Calculated properties

We ran DFT (r2SCAN) on a Ga atom (bonded to 5 O at 1.89 to 2.07 Å) in amorphous 2:3:1 indium-gallium-zinc oxide (melt-quench model no. 7, without defects) (remark: such values missed their lab check; a learned potential made the glass) and found that its quadrupole coupling C_Q of ⁷¹Ga is -20.5 MHz and its field-gradient asymmetry η is 0.60.
When the gas-phase protolysis Pt(CH3)3Cp + HBr → Pt(CH3)3Br + CpH is calculated with PW6B95-D3(BJ)//ωB97X-D3(BJ) (remark: the same calculation in ωB97M-V missed its lab check on transition metals' reaction enthalpies), the reaction enthalpy at 298 K is 22.4 kJ/mol.
We ran DFT (r2SCAN) on a Ga atom (bonded to 4 O; 3.07 Å from the defect) at an O vacancy with one H 2.0 Å away (charge -1; as H on metal; the missing O was bonded to 3 In; the metals nearest to the vacant site are In at 1.7 Å, In at 1.7 Å, In at 2.2 Å, Ga at 3.6 Å and Ga at 3.6 Å) in amorphous 3:1:2 indium-gallium-zinc oxide (remark: not checked against measurements; a learned potential made the glass; metals trap two of the electrons, and in HSE06 such forms are almost never as stable as charge +1; without the cell's charged background, about 0.2 eV higher per unit of positive charge; with the core hole its sign may differ) and found that its initial-state Ga 1s binding-energy shift (relative to its element's mean in the defect-free film) is 0.02 eV and its initial-state Ga 1s binding-energy shift (relative to the same atom without the defect) is -0.08 eV.
When a surface Si atom (bonded to O, Si and Ge, and to C of the adsorbate; 1.5 Å below the adsorbate-free surface's top heavy atom) beside reacted CO (inserted into a surface Ge-Si bond) on Si0.5Ge0.5(100) with OH and H coadsorbed at the Si and Ge sites, respectively, of every dimer, on alternate sides of the row (coverage = 0.82/nm2) is calculated with r2SCAN on r2SCAN+rVV10 geometries (remark: one random arrangement of the alloy; other products may be lower), the Bader charge of Si (ground state) is 1.52 e and the Bader charge of Si (with the core hole, counting its charge) is 0.62 e.